With ωB97X-D3(BJ), we obtain for the reactant adduct in the vapor-phase ligand-exchange step TiH₂F₂ + BH₃ → TiH₃F + BH₂F (multiplicity = 1) a distance between the B and F atoms that become bonded in the reaction of 3.33 Å and a Mayer bond order of the B–F bond formed in the reaction of 0.00.
With ωB97X-D3(BJ), we obtain for the gas-phase ligand exchange MoHF5 + BH3 → MoH2F4 + BH2F a newly formed B–F bond distance in product 2 of 1.32 Å, a Mayer bond order (MBO) of the newly formed B–F bond in the second product of 1.21 and a Hirshfeld charge at the B center of the second product of 0.26 e.